At the r²SCAN level, CoYSi$_{2}$ (Cmcm) (remark: not checked against measurements) shows a percentage Y s character of the projected density of states at the Fermi level of 1 %, an Y p contribution to the projected density of states at the Fermi level of 1 %, an Y d-state weight in the summed PDOS at E$_{F}$ of 28 %, a percentage Co s character of the projected density of states at the Fermi level of 1 %, a Co p contribution to the projected density of states at the Fermi level of 3 % and a Co d-state weight in the summed PDOS at E$_{F}$ of 38 %. At the rev-vdW-DF2//r²SCAN+rVV10 level, the reaction SiCl3CH3(g) → SiCl2CH3* + Cl* (dissociative adsorption) at the two atoms of one dimer (bare Si and bare Si) on 3C-SiC(001)-2×1 with H on all other surface sites (A = 1.52 nm² per surface cell) (remark: r2SCAN+rVV10 missed its lab check on barriers) shows an activation energy from the adsorbed state of 0.16 eV, an E$_{TS}$ relative to separated reactants of -0.35 eV, a reverse barrier of 2.20 eV and an overall kinetic barrier (largest cumulative energy climb between any state and a later one) of 0.16 eV. According to r²SCAN molecular dynamics, the recoil ejection of H from the surface of H-covered Si(111) (one H on each first-layer Si) after incorporating 1.7 HCl units per nm² of surface (outermost H coordinated to 1 Si of the surface, one run after a 4.131 eV kick straight out along the normal, lateral cell area 1.15 nm², 0 K) has a PE gain (t = 1.98 fs) of 0.81 eV, a PE gain (t = 4.34 fs) of 2.10 eV, a PE gain (t = 7.51 fs) of 3.00 eV, a PE gain (t = 11.71 fs) of 3.40 eV and a PE gain (t = 18.8 fs) of 3.65 eV. According to harmonic transition-state theory on optB88-vdW//rev-vdW-DF2, the elementary step BH$_{2}$OC(CH$_{3}$)(CHC(CH$_{3}$)(O))(ads) → acac(ads) + BH$_{2}$(ads) on the Ru(10-15) surface (acac: acetylacetonate) (remark: the same calculation in rev-vdW-DF2 missed its lab check on barriers; a lower, chelated state may have been missed) has a decadic logarithm of the forward rate coefficient in s⁻¹ at 200 °C of 6.4, a decadic logarithm of the forward rate coefficient in s⁻¹ at 300 °C of 7.7 and a decadic logarithm of the forward rate coefficient in s⁻¹ at 400 °C of 8.6. According to LAK on r²SCAN geometries, a Ga atom (bonded to 4 O; 3.86 Å from the defect) at interstitial H (charge -1; as H on metal; nearest metals Ga at 1.5 Å, In at 2.5 Å, Ga at 2.8 Å, Ga at 2.9 Å and Ga at 3.2 Å) in amorphous In-Ga oxide (In:Ga = 1:5) (remark: such values missed their lab check; a learned potential made the glass; usually not the lowest form at this charge) has a gallium-71 quadrupolar coupling C_Q of -21.9 MHz. At the r²SCAN level, the (Li$_\text{Al}$ + S$_\text{N}$) complex in wurtzite AlN (P6$_{3}$mc) (lowest-energy configuration for each charge state) (remark: not checked against measurements) shows a lowest eigenvalue of the elastic dipole tensor in charge state +1, with the Fermi level at the VBM (positive for lattice expansion) of 15.5 eV, an intermediate principal double-force moment of the defect (elastic dipole, positive = expansive), charge +1, Fermi level at the top of the valence band of 16.2 eV and a largest principal elastic dipole component, q = +1, Fermi level referenced to and set at the VBM (positive sign for lattice dilation) of 19.9 eV. According to r²SCAN with a full core hole, an O atom (neighbours Ga at 1.88 Å (which has 4 O), Ga at 1.88 Å (5 O), In at 2.20 Å (5 O); 2.26 Å from the defect) at an O vacancy (charge +2; the missing O was bonded to 2 In and 2 Ga; nearest metals In at 2.0 Å, Ga at 2.3 Å, Ga at 2.4 Å, In at 2.5 Å and In at 3.5 Å) in amorphous In-Ga oxide (In:Ga = 1:2) (remark: such values missed their lab check; a learned potential made the glass) has an oxygen K-edge absorption threshold shift ΔE relative to the same atom in the absence of the defect of -0.22 eV and an O K-edge absorption centroid shift relative to the same atom without the defect of 0.22 eV. At the HSE06 on r²SCAN geometries level, tin-doped InSb (F-43m) with a dopant concentration of 4.5×10²⁰ atoms/cm³ (3.12% of the indium replaced) (periodic impurity array (q = 0), undoped r2SCAN+rVV10 latt. params., w/o SOC) (remark: not checked against measurements; the Fermi level is uncertain; the sampled k-points may miss some valleys) shows an E$_{F}$ − E$_{C}$ of 1.007 eV.